[HSE06-D3(BJ)//r2SCAN+rVV10 with a ωB97M-V cluster correction] H-Ge(100) surface (2×1, 1 H on each dimer atom), etch step (*Ge)2GeF2 + HF(g) + NH3(g) → (*Ge)GeF3 + *GeH + NH3(g) (HF breaking the Ge-Ge back bond, with NH3 as the proton's relay; once the site has reacted with 1 HF), lateral cell size: 1.28 nm² (remark: not checked against measurements): E(slab with both reactants co-adsorbed) − E(slab) − ΣE(isolated molecules) = -1.06 eV, net energy change from isolated reactants to isolated products = -0.09 eV, reaction energy before product desorption (relative to isolated reactants) = -0.38 eV, desorption energy of the gas-phase product = 0.30 eV
[RPBE//r2SCAN+rVV10] silanol-terminated SiO2(101) in the α-cristobalite structure, α_OH = 4.9 OH/nm² (single silanols only), reaction O-Mn(iPr-amd)* + H2O + H2O → O-Mn(OH)* + HiPr-amd + H2O (co-reactant's ligand exchange; following O-H* + Mn(iPr-amd)2 → O-Mn(iPr-amd)* + HiPr-amd; the grafted Mn is bonded to one O and one OH of the surface; iPr-amd = N,N'-diisopropylacetamidinato), 1.63 nm² simulation cell (remark: not checked against measurements): coadsorption energy E_co-ads of both molecules before they react, negative if bound = -0.42 eV, E(separated products) − E(separated reactants) = -0.16 eV, reaction energy ΔE, separated reactants → separated products, at the most favorable site found = -0.26 eV, energy of the adsorbed products relative to the separated reactants, before desorption = -0.69 eV, ΔE_des for release of both gas-phase products = 0.54 eV
[rev-vdW-DF2//r2SCAN+rVV10] β-phase Si3N4 (0001) surface functionalized with chlorine at 6.0 atoms/nm² and NH at 6.0 groups/nm², etch step (*N)2(*NH)SiCl + HF(g) + HF(g) → (*N)(*NH)SiClF + *NH + HF(g) (HF breaking the Si-N back bond (to *N), with a second HF as the proton's relay), lateral cell size: 1.50 nm² (remark: not checked against measurements): E(slab with both reactants co-adsorbed) − E(slab) − ΣE(isolated molecules) = -0.52 eV, net energy change from isolated reactants to isolated products = 0.33 eV, reaction energy ΔE at the most favourable site found (isolated reactants to isolated products) = 0.03 eV, reaction energy before product desorption (relative to isolated reactants) = 0.12 eV